compound & space group & system & theory & remark & surface energy per unit area [J/m^2] \\
\hline
Ta₂RuPt(100) & I4/mmm, #139 & 8.1 Å slab & HISS+SOC & doubtful: it includes the strain energy of another functional's geometry & 3.27 \\
Sc₂Mn₂Ga₂C(010) & C2/m, #12 & 6.6 Å slab & GGA-PBEsol & - & 2.13 \\
tetragonal KBH₄(100) & - & 7.0 Å slab & HSE & - & 0.22 \\
TiV2WN2 & Imm2 & (010) surface, 8.4 Å film & HSE & doubtful: it includes the strain energy of another functional's geometry & 2.13 \\
Cd₂OSe(110) & I-42d, #122 & 7.9 Å slab & SevenNet-0+D3(BJ) (machine-learned potential) & - & 0.57 \\
SrHOCl(11-20) & P6₃mc, #186 & 10.3 Å slab & vdW-DF3-opt2 & doubtful: it includes the strain energy of another functional's geometry & 0.57 \\
RuO₃(11-20) & P6₃22, #182 & 7.1 Å slab & HSE12 & doubtful: it includes the strain energy of another functional's geometry & 0.00 \\
ordered Cs₀.₆Rb₀.₄I(100) & C2/m, #12 & 15.3 Å slab & PET-MAD-S 1.6 (machine-learned potential) & - & 0.25 \\